## CoAgP (space group No. 129)
PET-OMat-S (machine-learned potential) results
volume: 14.1 Å³ per atom